Simulation summary

compound; space group; case; method; remark; result
a free-standing (010) film of 2 cation layers cut from polar orthorhombic (Pca21) HfO2; -; polar axis c, with 2 H2O taken up on each face per 26 Å² cell; HSE06 on r2SCAN+rVV10 geometries; the same calculation in r2SCAN+rVV10 missed its lab check; "γ_surf (mean of both faces, relative to the crystal and free H2O at 0 K) -0.03 J/m^2; integral adsorption energy per H2O, starting from the uncovered film (negative for exothermic uptake) -1.495 eV"
ScF3(100) at its fivefold site; -; reaction Sc* + 3 F* + SiCl4(g) → Sc vacancy + ScF2Cl(g) + SiFCl3(g) at a top Sc atom (originally bonded to 5 F), 1.62 nm² cell; HSE06-D3(BJ)//r2SCAN+rVV10; "r2SCAN+rVV10 missed its lab check on which materials etch; the vacancy's form may be peculiar to r2SCAN+rVV10"; energy change of the overall reaction per etched atom 5.45 eV
Cu monomer at a B step, the kind with triangular microfacets, on Cu(111); -; -; transition-state theory on r2SCAN+rVV10; "this method missed its lab check on barriers; only a scale, as the barrier is under 3 kT"; "on-terrace surface-diffusion hopping rate per path at 25 °C 2.3e+11 s⁻¹; on-terrace surface-diffusion hopping rate per path at 100 °C 3.6e+11 s⁻¹; on-terrace surface-diffusion hopping rate per path at 250 °C 5.8e+11 s⁻¹; on-terrace surface-diffusion hopping rate per path at 400 °C 7.6e+11 s⁻¹"
β-Ga2O3; C2/m; nearest-neighbor Fe_Ga–H_i pair, charge +1, at a 6-fold site of Ga, Cs symmetry, atom: the defect's H, with 1 O as neighbours; DFT (r2SCAN); -; "H···A distance (A = nearest acceptor faced by O–H, here O) 1.43 Å; D···A distance (O–H···O, nearest acceptor faced by the bond) 2.48 Å; angle at H between the donor O and the nearest acceptor (O) that the O-H group faces 179 deg"
cubic Y2O3; Ia-3; W on Y's site, on the 8a site with 6 O neighbours at a mean 2.28 Å; DFT (r2SCAN); -; "tungsten Bader net charge at a total defect charge of +3 3.17 e; tungsten Bader net charge at a total defect charge of +2 2.80 e; tungsten Bader net charge at a total defect charge of +1 2.39 e; tungsten Bader net charge at a total defect charge of 0 1.94 e; tungsten Bader net charge at a total defect charge of -1 1.55 e"
Li2AgSn; F-43m; r2SCAN structure; PBEsol + Boltzmann transport with a constant mean free path; not checked against measurements; "three-axis-averaged transverse orbital Δρ/ρ(0) at Bℓ = 100 T nm (ℓ the mean free path) 0.65 %; three-axis-averaged transverse orbital Δρ/ρ(0) at Bℓ = 1000 T nm (ℓ the mean free path) 22 %; orbital magnetoresistance with field parallel to current (average of three axes, B times mean free path = 100 T nm) 0.61 %; orbital magnetoresistance with field parallel to current (average of three axes, B times mean free path = 1000 T nm) 18 %"
cubic InP; F-43m; pulled along [111] under a steady isostatic pressure of 4 GPa, otherwise free to deform, stress and strain zeroed after pressurization; DFT (PBEsol); past the first instability in r2SCAN; "Cauchy stress at 17.5% tensile strain 16.9 GPa; Cauchy stress at 20% tensile strain 17.5 GPa; Cauchy stress at 21.5% tensile strain 17.6 GPa; Cauchy stress at 22.5% tensile strain 17.5 GPa; Cauchy stress at 23.8% tensile strain 17.4 GPa; Cauchy stress at 25% tensile strain 16.8 GPa"
amorphous oxide of In and Zn in the atomic ratio 1:2; -; In atom (bonded to 5 O at 2.11 to 2.25 Å), melt-quench model no. 1, without defects; LAK on r2SCAN geometries; "such values missed their lab check, which had only other elements; a learned potential made the glass"; ¹¹⁵In quadrupole coupling C_Q (eQV_zz/h) 255 MHz
monoclinic ZrO2 of space group P21/c doped with Ga at a 12.5% cation-site fraction and F at a 6.25% anion-site fraction; -; fully relaxed, single Zr28Ga4O60F4 SQS; r2SCAN+rVV10; -; "one third of the trace of the static dielectric tensor at fixed strain 18.7; smallest eigenvalue of the static ε_r tensor at zero strain change 16.4; intermediate principal value of the clamped static dielectric tensor 19.3; highest principal static relative permittivity at constant strain 20.4"
bare Ru(0001); -; O atom (bonded to C and Si, and to Ru of the surface) of intact adsorbed SiMe3(OEt), coverage 0.99 per nm²; PBEsol ΔSCF on r2SCAN+rVV10 geometries; "its lab check passed, but had no case like this; at best metastable, as a reacted form is lower"; E_B(O 1s) (E_F = 0, calibrated to one experimental line) 532.39 eV
gas-phase reaction SnMe3(NEtMe) → SnMe3 + NEtMe; -; -; a collision-limit estimate on ωB97M-V//PBE0-D3(BJ); not checked against measurements; "upper limit of log10 k∞ (k∞ in s⁻¹) at 200 °C -9.4; upper limit of log10 k∞ (k∞ in s⁻¹) at 300 °C -4.4; upper limit of log10 k∞ (k∞ in s⁻¹) at 400 °C -0.8"
gaseous Ru(CO)4(NCMe)⁺; -; doublet, cation of: (acetonitrile)tetracarbonylruthenium; ωB97X-D3(BJ); -; "max. Hirshfeld spin population per carbonyl ligand 0.08; Hirshfeld spin population on the acetonitrile ligand 0.04"
t-phase ZrO2 (space group P42/nmc) with 12.5 cation% Ge; -; fully relaxed, single Zr28Ge4O64 SQS; hybrid DFT (HSE06); "the same calculation in r2SCAN+rVV10 missed its lab check; the tetragonal cell is distorted, and is tetragonal only on average"; "one third of the trace of the static dielectric tensor at fixed strain 34.5; smallest eigenvalue of the static ε_r tensor at zero strain change 18.6; intermediate principal value of the clamped static dielectric tensor 33.4; highest principal static relative permittivity at constant strain 51.3"
gas-phase dissociation Mo(allyl)(CO)2 → Mo(CO)2 + allyl; -; -; B2GP-PLYP-D3(BJ)//ωB97X-D3(BJ); "not checked against measurements; a ground state's spin is unsure"; bond dissociation energy D_0 3.13 eV
wurtzite AlN(0001) sandwiched between short-circuited Co(0001) electrodes; -; 8 cation planes thick, hcp Co strained to fit the film, abrupt single-domain model; r2SCAN+rVV10; "this method missed its lab check; an electrode reconstructed; includes any change in the interface's bonding"; "n-type SBH difference between polarization states (away from minus toward the electrode) -0.15 eV; change in electron Schottky barrier height on polarization reversal, scaled to a thick film (P away from minus toward the electrode) -0.15 eV; λ_eff -0.005 Å"
CO⁺ + Ir(SiH3) + 2e⁻ fragmentation channel of gas-phase Ir(SiH3)(CO) under electron impact; -; -; B2GP-PLYP-D3(BJ)//ωB97X-D3(BJ); "not checked against measurements; includes a large, rough spin-orbit shift"; 0 K thermochemical limit for the reaction 16.84 eV